Calculated properties

Within PBEsol, the (1 0 0) layered perovskite SRO214 surface (space group I4/mmm, tetragonal) (3.8 Å film) is found to have a vacuum work function of 2.9 eV. Within HISS, the (11-20) Ba2IrNiZn6 surface (space group R-3m, rhombohedral) (13.2 Å film) is found to have a vacuum work function of 3.2 eV. Within PBEsol+SOC, Fe substituting for Ti in geikielite (magnesium titanium trioxide) (space group R-3, rhombohedral) (1 in 8) (remark: doubtful: the run may have ended in a false, metastable or unconverged electronic or spin state) is found to have a total magnetic moment per cell of 2.004 μB and a largest atomic spin magnetic moment of 1.722 μB. Ag4Cu4PO5 (space group C2, monoclinic) (close pair) was studied in LDA, where its DOS within ~0.4 eV of EF equals 0.327 states/eV per atom, its total magnetic moment per cell equals 0.000 μB and its largest atomic spin magnetic moment equals 0.000 μB.